HSE06 predicts that ordered In₀.₈Al₀.₂N in Imm2, #44 (+1.2% strain applied along the [010] axis) has a calculated band gap of 1.07 eV.
PET-MAD-S 1.6 (machine-learned potential) predicts that ordered ZnSe₀.₇₅Te₀.₂₅ in P3m1, #156 has a lowest zone-center optical phonon frequency (negative if imaginary) of 40.68 cm⁻¹, a directionally averaged lattice thermal conductivity κ_L at room temperature of 12.76 W/(m K), a 300 K lattice thermal conductivity (LTC) transverse to the c axis of 13.71 W/(m K), a lattice thermal conductivity in the c direction at room temperature of 10.86 W/(m K) and a mean κ_lat of the monoisotopic crystal at room temperature of 13.43 W/(m K).